crystal  case  theory  remark  favored charge state at EF = EV of orthorhombic HfO2 [e]  q_stable at EF = E_CBM of orthorhombic HfO2 [e]
an O vacancy near the interface of orthorhombic HfO2(100) on amorphous SiO2  3.3 Å into the amorphous SiO2 from interface 2, at a site bonded to 2 Si  TASK  one site in one model; shallow levels aren't counted  2  0.00